Computed values

formula & space group & method & average volume per atom [Å^3/atom] \\
\hline
YAu$_{2}$Ge$_{2}$ & I4/mmm, tetragonal & hybrid DFT (HSE06) & 20 \\